{"compound": "H-terminated Si0.5Ge0.5(100)-(2×1) (one H per dimer atom)", "system": "Mo atom (in Cl2HMoO; bonded to O, H and 2 Cl, and to Ge of the surface) of reacted MoO2Cl2 (split into Cl2HMoO (with H from the slab, on Ge) and O (on Si)), adsorption density 0.82 nm⁻²", "method": "r2SCAN ΔSCF on r2SCAN+rVV10 geometries", "remark": "not checked against measurements; one random arrangement of the alloy; other products may be lower; less sure, as electrons probably drifted into a level that the hole pulls down; less sure for a transition metal in a compound", "Mo 3d5/2 XPS chemical shift vs. Mo bonded to 2 O and 2 Cl in MoO2Cl2 vapor [eV]": -4.35, "final-state contribution to the Mo 3d5/2 core-level shift relative to Mo bonded to 2 O and 2 Cl in gas-phase MoO2Cl2 [eV]": -2.98}
{"compound": "Al3Ni2", "space_group": "No. 164", "system": "C diffusing interstitially, at the highest-energy saddle point for 3D diffusion, C coordinated by 2 Ni and 3 Al", "method": "r2SCAN meta-GGA", "d_min(C-Ni) [Å]": 1.77, "d_min(C-Al) [Å]": 1.94, "distance between the C atom and the closest Ni site of the perfect lattice [Å]": 1.32, "carbon hopping distance [Å]": 1.22}
{"compound": "methyl-functionalized amorphous SiO2 (model of SiOCH) with 2.8 Si-CH3/nm² and 1.4 OH/nm²", "system": "reaction EtSH → SEt* + H* (by S-H scission, opening one of the surface's Si-O bonds; EtSH = ethanethiol), 1.45 nm² surface unit cell, gas-phase pressure of 10 Pa", "method": "transition-state theory on optB88-vdW//r2SCAN+rVV10", "remark": "r2SCAN+rVV10 missed its lab check on sticking probabilities; one patch of a glass that a learned potential made; the product can fall back, so it assumes a further step that takes 1 s; the slab may have a lower form", "log10 of net reaction events per site per second at 150 °C, disregarding competing reactions": -11.4, "log10 of net reaction events per site per second at 250 °C, disregarding competing reactions": -11.8, "log10 of net reaction events per site per second at 350 °C, disregarding competing reactions": -12.0, "log10 of net reaction events per site per second at 450 °C, disregarding competing reactions": -12.2}
{"compound": "bare α-Al2O3(0001)", "system": "ordered monolayer of the amine C10H6F17N (R-NH2 → RNH2*, R = 1H,1H,2H,2H-perfluorodecyl), 3.41 molecules per nm², 2 per cell", "method": "rev-vdW-DF2", "remark": "this kind of calculation missed its lab check", "coating thickness t (highest atom of the surface before coating to highest atom of the monolayer, H ignored) [Å]": 12.8}
{"compound": "SiCl2F2* → SiCl2F* + F* on the Si-terminated NiSi2(111) surface", "method": "harmonic transition-state theory on optB88-vdW//rev-vdW-DF2", "remark": "the same calculation in rev-vdW-DF2 missed its lab check on barriers; DFT didn't follow the whole path", "base-10 logarithm of the forward reaction rate constant in s⁻¹ at 200 °C": 2.6, "base-10 logarithm of the forward reaction rate constant in s⁻¹ at 300 °C": 4.2, "base-10 logarithm of the forward reaction rate constant in s⁻¹ at 400 °C": 5.4, "log10 of the reverse rate constant in s⁻¹ at 300 °C, per site at unit coverages": -2.0, "log10 of the reactive sticking probability at 300 °C": -8.5}
{"compound": "amorphous Ga2O3", "system": "Ga atom (bonded to 5 O; to 4 O without the defect; 3.09 Å from the defect) at an O vacancy (charge +2; the missing O was bonded to 3 Ga; nearest metals Ga at 1.9 Å, Ga at 2.1 Å, Ga at 2.3 Å, Ga at 3.0 Å and Ga at 3.1 Å)", "method": "LAK on r2SCAN geometries", "remark": "such values missed their lab check; a learned potential made the glass; includes a lasting rearrangement of the glass; the sign means little, as η is near 1", "nuclear quadrupole coupling constant C_Q of ⁷¹Ga [MHz]": -13.2}
{"compound": "non-crystalline HfO2 with 6.7 surface OH groups per square nanometer", "system": "reaction HfCl4 → HfCl3* + Cl* at a full inhibitor layer of HCOOH (bound by HCOOH + OH* → CHO2* + H2O; 6.7 per nm²), less one molecule per cell,, 1.19 nm² surface unit cell, gas-phase pressure of 10 Pa", "method": "transition-state theory on optB88-vdW//r2SCAN+rVV10", "remark": "not checked against measurements; from a constrained structure, not a true saddle; one patch of a glass that a learned potential made; with estimated vibrations", "Arrhenius Ea of the reaction from the adsorbed state at 250 °C [eV]": 1.13, "common logarithm of the forward reaction rate coefficient (per second, from the adsorbed state) at 250 °C": 1.9, "log10 of the one-way (forward) rate per site in s⁻¹ at 250 °C, with no reverse reaction": -0.1}
{"compound": "Ge (Fd-3m) doped with 1.56 at.% substitutional C (6.8×10²⁰ cm⁻³)", "system": "periodic dopants in the neutral charge state, undoped r2SCAN lattice vectors, spin-orbit effects omitted, bottom of the conduction band taken at L", "method": "TASK on r2SCAN geometries", "remark": "not checked against measurements", "valence-band shift ΔEv relative to the undoped crystal, aligned at the host cores [eV]": -0.020, "remaining spectral weight at the top of the valence band [%]": 97, "C contribution to the valence band maximum [%]": 1.2, "CBM shift upon doping, with host-core alignment [eV]": -0.105, "conduction-band-edge spectral weight after doping [%]": 93, "C character at the bottom of the conduction band [%]": 1.3}